PBEsol predicts that NiZrF6 [Fm-3m] (-1.5% biaxial strain in the (001) plane) has a largest spin moment on one atom of 1.703 μB, an energy relative to the unstrained cell of 5.714 meV/atom and a mean in-plane stress, positive in tension of -4.032 GPa.

HISS predicts that Cd2SiO4 [Pbam] has a computed band gap of 3.86 eV.

LDA gives trigonal GePb$_2$Te$_3$ [P-3m1] (external pressure of 4 GPa) a volume of 27.9 Å³ per atom.

r²SCAN gives orthorhombic rubidium niobium sulfide (RbNbS$_3$) [Amm2] (in the unit cell of KNbS$_3$) (remark: doubtful: it relaxed to a cell whose proportions differ from the given one's by over 8%) a computed smallest direct gap of 1.459 eV.

PET-OMAD-S (machine-learned potential) gives rhombohedral Pb$_7$S$_5$Se$_2$ [R3m] an energy of formation of -0.40 eV per atom.

revPBE0 predicts that InAl6P6As [R3m] (on the lattice of GaAl6P6As) has a computed band gap of 2.46 eV.

HSE06 predicts that tetragonal sodium silver gallium sulfide (NaAgGa$_2$S$_4$) [I-4] has a computed band gap of 2.92 eV.

HSE06 predicts that YAgSSe [Cmm2] (+2.25% uniaxial strain along [010]) has a computed band gap of 1.82 eV.

rVV10 predicts that monoclinic Mo$_3$S$_3$Se$_2$Te [Cm] has an energy of formation of -0.70 eV per atom.

r²SCAN predicts that N2H8AtCl [F-43m] has a hole mass (harmonic mean over directions) of 1.953 m_e, a highest zone-centre vibration of the computed cell of 3289 cm⁻¹ and an energy of mixing from NH4At and NH4Cl in the P-43m structure of 27.04 meV/atom.

PBEsol gives tetragonal TiGeO$_4$ [I-4m2] (-1% equibiaxial strain in (001)) an energy relative to the unstrained cell of 2.105 meV/atom and a mean in-plane stress, positive in tension of -2.986 GPa.

r²SCAN gives tetragonal MgAl$_2$GeN$_4$ [I-42m] (-1.5% equibiaxial strain in (100)) a volume of 10.9 Å³ per atom.

MACE-MPA-0 (machine-learned potential) gives trigonal Y$_2$Se$_2$Te [P-3m1] a volume of 29.3 Å³ per atom.

PET-OMat-S (machine-learned potential) predicts that rhombohedral intermetallic SrCa$_3$Ag$_6$Ga$_2$ [R3m] has an energy of formation of -0.33 eV per atom.

EAM (force field) predicts that PtAg3 [Pm-3m] (+2% uniaxial strain along [001]) has an energy relative to the unstrained cell of 1.377 meV/atom and a uniaxial stress, positive in tension of 1.376 GPa.

PET-MAD-S 1.6 (machine-learned potential) predicts that rhombohedral potassium lithium antimonide (K$_2$LiSb) [R3m] has an elastic constant C44 of 11.71 GPa, a Poisson's ratio (Hill average) of 0.167, a longitudinal speed of sound in a polycrystal of 3.361 km/s, a transverse speed of sound in a polycrystal of 2.125 km/s and an elastic Debye temperature of 216.0 K.